| compound | symmetry | system | functional | remark | E_f [eV atom⁻¹] |
|---|---|---|---|---|---|
| HgAg₂I₄ | I4̄2m, #121 | - | r2SCAN | - | -0.47 |
| MgCoGa | I4mm, #107 | - | PBEsol | - | -0.14 |
| Sc3N | R-3c | - | MS1 | doubtful: it includes the strain energy of another functional's geometry | -0.86 |
| CaPdPtGa₂ | I4̄m2, #119 | - | HSE06 | doubtful: it includes the strain energy of another functional's geometry | -0.87 |
| BaMg2Zn2 | Cmmm | - | r2SCAN | - | -0.06 |
| Tl₃NbS₄ | I4̄3m, #217 | - | r2SCAN+rVV10 | - | -0.83 |
| YTi₂N₃ | P3̄m1, #164 | - | RPA@r2SCAN | - | -1.72 |
| BaLuB₂O₆ | R3̄, #148 | - | SevenNet-0 (machine-learned potential) | - | -2.83 |
| Na2AlH5 | P4/mmm | - | SCAN | doubtful: it includes the strain energy of another functional's geometry | -0.22 |
| Na₂MgCl₄ | Cmmm, #65 | - | SevenNet-l3i5 (machine-learned potential) | - | -1.88 |
| MgBeZn₂O₄ | I4̄2m, #121 | - | SevenNet-l3i5 (machine-learned potential) | - | -2.03 |
| Ti₃Mo₅ | Cmmm, #65 | - | PBEsol | - | -0.09 |
| Hf2RhZn | P4/mmm | - | PET-OMAD-S (machine-learned potential) | - | -0.50 |
| MgScV₂N | P4/mmm, #123 | - | HSE06 | - | -0.48 |
| Ti₃Se₅Te | P3m1, #156 | - | vdW-DF-cx | doubtful: it includes the strain energy of another functional's geometry | -1.13 |
| Mg₆PtIn₂ | P6̄2m, #189 | - | HSE06 | doubtful: it includes the strain energy of another functional's geometry | -0.36 |
| VCo | Pm3̄m, #221 | - | MS1 | - | -0.32 |
| Cd4Bi2O | I4/mmm | - | PBEsol | - | -0.13 |
| Sn₂O₃ (ditin trioxide) | C2/m, #12 | - | rVV10 | - | -1.57 |
| Cs2Y2MgZnSe6 | Amm2 | - | r2SCAN+D3(BJ)-ATM+SOC | doubtful: it includes the strain energy of another functional's geometry | -1.76 |
| MgY₂ZrN₄ | I4̄2m, #121 | - | LDA | - | -1.64 |
| Zn4OTe2S | P-42m | - | LDA | doubtful: it includes the strain energy of another functional's geometry | -0.63 |
| Zn₂InAl₂ | I4/mmm, #139 | - | HSE06 | - | 0.08 |
| Zr₂TaN₃ | Immm, #71 | - | PBEsol | - | -1.65 |
| ordered InAs₀.₈Sb₀.₂ | R3m, #160 | - | SevenNet-0 (machine-learned potential) | - | -0.20 |
| NaRhF₆ | R3̄, #148 | - | r2SCAN | - | -1.99 |
| MoAs2 | C2/m | started as C2/m | LAK | doubtful: it includes the strain energy of another functional's geometry | -0.17 |
| BaAg₂SnO₄ | I222, #23 | - | HSE06 | - | -1.28 |
| MgPtO₃ | Cmcm, #63 | - | r2SCAN+D3(BJ) | - | -1.55 |
| SnWO5 | Amm2 | - | TPSS | doubtful: it includes the strain energy of another functional's geometry | -1.78 |
| TiNb₂WN₄ | P3m1, #156 | - | PBEsol | - | -1.22 |
| Ta4Ga2CN | P-3m1 | - | HSE06 | doubtful: it includes the strain energy of another functional's geometry | -0.66 |